First-principles data

We ran DFT (r2SCAN) on ordered Zr0.25Ti0.75Zn2 in P3m1 and found that its lattice parameter along the a axis is 5.072 Å and its lattice parameter c is 8.205 Å.
When a (0001)-oriented surface of VMo4 in R-3m (13.4 Å film) is calculated with DFT-PBEsol, the work function is 4.02 eV.
When Hf4Zr2FeAs2 in Amm2 is calculated with hybrid DFT (HSE06), the electronic density of states near the Fermi level (within about 0.4 eV) is 0.548 states/eV per atom, the G_VRH is 86.85 GPa, the VRH Young's modulus is 215.9 GPa, the maximum zone-centre vibrational frequency of the computational cell is 234.9 cm⁻¹, the ν_H is 0.243 and the polycrystalline P-wave velocity is 4.872 km/s.
We ran DFT (r2SCAN) on Sr2Cu2CoO2S2 in I4/mmm (remark: doubtful: the run may have ended in a false, metastable or unconverged electronic or spin state) and found that its magnetic moment is 0.25 μ_B/atom.
We ran DFT (r2SCAN) on Ag at the Ru position (Ag_Ru) in Ta6VRu in I4/mmm (1 in 4) and found that its electronic density of states near the Fermi level (within about 0.4 eV) is 0.928 states/eV per atom.
We ran hybrid DFT (HSE06) on Y3Ag3Si2Ge in P-62m and found that its electronic density of states near the Fermi level (within about 0.2 eV) is 0.096 states/eV per atom.
When SrScAgSe3 in Cmcm is calculated with PET-OMat-S+D3(BJ) (machine-learned potential), the bulk elastic modulus is 54 GPa.
We ran DFT (r2SCAN) on the neutral O interstitial (O_i) in La2Ir4Sn3Sb in P-4m2 (30-atom cell) and found that its electronic density of states near the Fermi level (within about 0.4 eV) is 0.417 states/eV per atom.
When a (0 0 1)-oriented surface of TaV2N in C2/m (5.6 Å film) is calculated with DFT-PBEsol, the work function is 3.62 eV.
When Co at the Cr position (Co_Cr) (site 2 of 2) in Cr2WMoC4 in Pmm2 (1 in 8) is calculated with hybrid DFT (HSE06) (remark: doubtful: it includes the strain energy of another functional's geometry), the ΔE_sub is 1.57 eV.
We ran TPSS on neutral antisite Mo on the W sublattice (Mo_W) in WMoAs2Br2 in P3m1 (24-atom cell, from the pure elements) (remark: doubtful: it includes the strain energy of another functional's geometry) and found that its energy of formation is -0.61 eV.
We ran DFT-PBEsol on a (0 0 1)-oriented surface of TaNiGe in Pnma (7.1 Å film) and found that its electronic density of states near the Fermi level (within about 0.2 eV) is 0.912 states/eV per atom.